[r2SCAN with independent particles and HSE06's gap, where absorption reaches 1 per μm] Al2O3 (Pbcn): photon energy at which absorption reaches 1 per μm = 7.62 eV
[r2SCAN with independent particles and HSE06's gap, where absorption reaches 1 per μm] tetragonal MgMnTe2 (P-4m2), gap: HSE06, wavelength: 589, thickness: 200: photon energy at which absorption reaches 1 per μm = 3.30 eV
[r2SCAN+U with independent particles and r2SCAN+U's gap, where absorption reaches 1 per μm] wolframite-type FeO4W (remark: by direct transitions alone, 0.27 eV above the indirect gap): photon energy at which absorption reaches 1 per μm = 2.09 eV
[r2SCAN+U with independent particles and r2SCAN+U's gap, where absorption reaches 1 per μm] orthorhombic O4Ti2V (Fdd2) (remark: by direct transitions alone, 0.16 eV above the indirect gap): photon energy at which absorption reaches 1 per μm = 0.79 eV
[r2SCAN+rVV10 with independent particles and HSE06's gap, where absorption reaches 1 per μm] monoclinic AsS2Sb2 (C2/m), gap: HSE06, wavelength: 589, thickness: 500 (remark: by direct transitions alone, 0.26 eV above the indirect gap): photon energy at which absorption reaches 1 per μm = 0.90 eV
[an independent-particle absorption spectrum (r2SCAN, shifted to HSE06's gap)] MnSn2O6 (P42/mnm) (remark: by direct transitions alone, 1.16 eV above the indirect gap): photon energy at which absorption reaches 1 per μm = 3.63 eV
[r2SCAN with independent particles and HSE06's gap, where absorption reaches 1 per μm] rhombohedral GeO4Zn2 (R-3): photon energy at which absorption reaches 1 per μm = 4.11 eV
[r2SCAN with independent particles and HSE06's gap, where absorption reaches 1 per μm] tetragonal Ba3O5Si (I4/mcm) (remark: 0.54 eV above the gap): photon energy at which absorption reaches 1 per μm = 5.56 eV
[r2SCAN with independent particles and HSE06's gap, where absorption reaches 1 per μm] monoclinic N3PSi (P2_1), gap: HSE06, wavelength: 589, thickness: 500 (remark: by direct transitions alone, 0.11 eV above the indirect gap): photon energy at which absorption reaches 1 per μm = 5.89 eV
[r2SCAN with independent particles and HSE06's gap, where absorption reaches 1 per μm] brookite O2Ti (Pbca) (remark: 0.40 eV above the gap): photon energy at which absorption reaches 1 per μm = 4.31 eV
[r2SCAN+U with independent particles and r2SCAN+U's gap, where absorption reaches 1 per μm] α-MnMoO4, gap: own, wavelength: 589, thickness: 100: photon energy at which absorption reaches 1 per μm = 2.80 eV
[r2SCAN+rVV10 with independent particles and HSE06's gap, where absorption reaches 1 per μm] monoclinic Ag2S3Si (P2_1/c) (remark: by direct transitions alone, 0.40 eV above the indirect gap): photon energy at which absorption reaches 1 per μm = 2.92 eV
[r2SCAN with independent particles and HSE06's gap, where absorption reaches 1 per μm] trigonal AlGeTe3 (P-31m) (remark: by direct transitions alone, 0.31 eV above the indirect gap): photon energy at which absorption reaches 1 per μm = 1.67 eV
[r2SCAN with independent particles and HSE06's gap, where absorption reaches 1 per μm] orthorhombic Ga2SiTe (Pna2_1), gap: HSE06, wavelength: 2000, thickness: 500 (remark: 0.57 eV above the gap): photon energy at which absorption reaches 1 per μm = 1.75 eV
[r2SCAN with independent particles and r2SCANh's gap, where absorption reaches 1 per μm] tetragonal Ga2SnTe (I-42d), gap: own, wavelength: 589, thickness: 500: photon energy at which absorption reaches 1 per μm = 0.85 eV
[r2SCAN with independent particles and r2SCAN's gap, where absorption reaches 1 per μm] β-MgMoO4, gap: own, wavelength: 589, thickness: 500 (remark: by direct transitions alone, 0.17 eV above the indirect gap): photon energy at which absorption reaches 1 per μm = 4.28 eV
[r2SCAN with independent particles and HSE06's gap, where absorption reaches 1 per μm] tetragonal La2O5Re (I4/m), gap: HSE06, wavelength: 589, thickness: 500: photon energy at which absorption reaches 1 per μm = 2.23 eV
[r2SCAN+U with independent particles and HSE06's gap, where absorption reaches 1 per μm] orthorhombic AlBiMnO5 (Pbam), gap: HSE06, wavelength: 589, thickness: 500 (remark: by direct transitions alone, 0.46 eV above the indirect gap): photon energy at which absorption reaches 1 per μm = 2.60 eV
[r2SCAN with independent particles and HSE06's gap, where absorption reaches 1 per μm] orthorhombic AlGaN2 (Pmc2_1): photon energy at which absorption reaches 1 per μm = 4.40 eV
[r2SCAN with independent particles and HSE06's gap, where absorption reaches 1 per μm] rutile GeO2, gap: HSE06, wavelength: 589, thickness: 500 (remark: 0.83 eV above the gap): photon energy at which absorption reaches 1 per μm = 4.65 eV
[r2SCAN+U with independent particles and HSE06's gap, where absorption reaches 1 per μm] monoclinic Ba3O9Ru2 (C2/c), gap: HSE06, wavelength: 589, thickness: 30 (remark: by direct transitions alone, 0.05 eV above the indirect gap): photon energy at which absorption reaches 1 per μm = 1.63 eV
[r2SCAN+U with independent particles and r2SCAN+U's gap, where absorption reaches 1 per μm] spinel Cu2GeO4: photon energy at which absorption reaches 1 per μm = 2.42 eV
[r2SCAN with independent particles and HSE06's gap, where absorption reaches 1 per μm] orthorhombic As2Ba2Zn (Ibam) (remark: by direct transitions alone, 0.23 eV above the indirect gap): photon energy at which absorption reaches 1 per μm = 1.40 eV
[r2SCAN+rVV10 with independent particles and HSE06's gap, where absorption reaches 1 per μm] Mg4Te3Se (P-4m2): photon energy at which absorption reaches 1 per μm = 3.15 eV
[r2SCAN with independent particles and r2SCANh's gap, where absorption reaches 1 per μm] SrTa6O16 (Cm), gap: own, wavelength: 589, thickness: 500 (remark: by direct transitions alone, 0.78 eV above the indirect gap): photon energy at which absorption reaches 1 per μm = 4.57 eV
[r2SCAN with independent particles and HSE06's gap, where absorption reaches 1 per μm] orthorhombic CaN6 (Fddd) (remark: 0.54 eV above the gap): photon energy at which absorption reaches 1 per μm = 5.31 eV
[r2SCAN with independent particles and HSE06's gap, where absorption reaches 1 per μm] monoclinic Ba2Bi2O2Te3 (C2/m), gap: HSE06, wavelength: 1550, thickness: 500 (remark: by direct transitions alone, 0.18 eV above the indirect gap): photon energy at which absorption reaches 1 per μm = 1.86 eV
[r2SCAN with independent particles and HSEsol's gap, where absorption reaches 1 per μm] rhombohedral In4S8Sn (R3m), gap: own, wavelength: 589, thickness: 500 (remark: 0.97 eV above the gap): photon energy at which absorption reaches 1 per μm = 2.28 eV
[r2SCAN+U with independent particles and r2SCAN+U's gap, where absorption reaches 1 per μm] V2SiO4 (Fd-3m): photon energy at which absorption reaches 1 per μm = 2.45 eV
[an independent-particle absorption spectrum (r2SCAN+rVV10, shifted to G0W0's gap)] ZnBe2Se3 (Cmc21) (remark: by direct transitions alone, 0.16 eV above the indirect gap): photon energy at which absorption reaches 1 per μm = 4.75 eV
[r2SCAN with independent particles and HSE06's gap, where absorption reaches 1 per μm] orthorhombic Al2GeO4 (Ama2), gap: HSE06, wavelength: 589, thickness: 500 (remark: by direct transitions alone, 0.11 eV above the indirect gap): photon energy at which absorption reaches 1 per μm = 5.43 eV
[r2SCAN with independent particles and HSE06's gap, where absorption reaches 1 per μm] Ba2SeO5 (Pnma) (remark: 0.76 eV above the gap): photon energy at which absorption reaches 1 per μm = 5.60 eV